DFT results

Q: What does Stillinger-Weber (force field) give for HgZn4Te5 [R3m] (at 1 GPa)?
A: The volume is 28.8 Å³/atom.

Q: What does optB86b-vdW give for cadmium(II) oxide [R3m, No. 160]?
A: The computed energy band gap is 0.00 eV.
Experiment gives CdO (Fm-3m) an optical gap of 2.3 eV (undoped).